Calculated properties

Cu adatom (single) on Cu(100), top layer Cu_3Ag in composition by RPBE (remark: not checked against measurements; the added element's arrangement is assumed) => lowest hopping diffusion barrier 0.530 eV, exchange diffusion barrier with a surface atom 0.447 eV
a free-standing (111) film of 5 cation layers cut from cubic P-43m HfO2, with 4 H2O taken up on each face per 44 Å² cell by r2SCAN+rVV10 (remark: not checked against measurements) => E(parent bulk) − E(monoclinic P21/c bulk) 152.1 meV per cation
Si2N2O in Cmc2_1, No. 36, Fe incorporated on the Si sublattice, charge +1, spin 3/2, about C1 symmetry, nucleus: N with 2 Si at 1.75 to 1.76 Å and 1 Fe at 1.79 Å, 1.79 Å from the atom with the most spin by PBEsol on HSE06 geometries (remark: the ground state is unsure) => a_iso(¹⁴N) 6.61 MHz, ¹⁴N anisotropic hyperfine constant b (A∥ = a + 2b) -1.87 MHz, ¹⁴N quadrupole coupling constant e²qQ/h 1.16 MHz, N↑ − N↓ in the atom's Voronoi cell 0.226 electrons
the product complex of the gas-phase silylation Sc(MeCp)3 + SiH4 → Sc(MeCp)2(SiH3) + MeCpH, singlet; MeCpH: 1-methylcyclopentadiene by r2SCAN-D4//ωB97X-D3(BJ) (remark: not checked against measurements) => H_rel (298 K, separated reactants as zero) 48.4 kJ/mol
lone iridium atom on a free-standing one-layer 1H-MoS2 membrane with one missing S atom in the top face by RPBE on r2SCAN+rVV10 geometries (remark: the same calculation in r2SCAN+rVV10 missed its lab check) => adsorption energy at the most stable site, relative to the isolated atom (positive = bound) 4.39 eV, saddle-point energy for permeation relative to the free atom -0.03 eV, energy at the most stable site relative to an adatom on the pristine sheet -1.95 eV, energy relative to an adatom on the pristine sheet at the transition state for passing through 2.41 eV
initially bare amorphous Al2O3, after adsorbing 5.4 HF per nm², 1.11 nm² cell by r2SCAN+rVV10 (remark: a rebuilt layer, which a real surface needn't reach; from a provisional projection; one patch of a glass that a learned potential made; the slab may be too thin) => average ICOHP of the H-O bonds for added H coordinated to 1 O -9.34 eV, mean H-O bond order (ICOBI) for added H bonded to 1 O 0.75
La3TiBi5 in P63/mcm, r2SCAN structure by r2SCAN + Boltzmann transport with a constant mean free path (remark: not checked against measurements; without dispersion, so weakly bound layers or chains may lie too far apart) => orbital MR (B ⊥ I, Bλ = 100 T nm, three-axis average) 3.5 %, orbital MR (B ⊥ I, Bλ = 1000 T nm, three-axis average) 60 %, longitudinal orbital MR ratio [ρ(B) − ρ(0)]/ρ(0) at Bℓ = 100 T nm, three-axis mean 2.3 %, longitudinal orbital MR ratio [ρ(B) − ρ(0)]/ρ(0) at Bℓ = 1000 T nm, three-axis mean 33 %
ZnO (space group P63mc) doped with 1.2×10²¹ cm⁻³ Ge (2.78% of the Zn sublattice), periodically repeated neutral dopants, lattice constants fixed at the undoped r2SCAN values, no SOC by LAK on r2SCAN geometries (remark: not checked against measurements) => EV(doped) − EV(undoped) with the host cores aligned -0.018 eV, Bloch spectral weight of the VB edge 86 %, VBM weight on Ge 0.0 %, energy shift of the bottom of the conduction band on doping, with the cores of the host atoms lined up -0.196 eV, unfolded weight at the conduction band edge Ec 95 %, Ge character at the bottom of the conduction band 3.9 %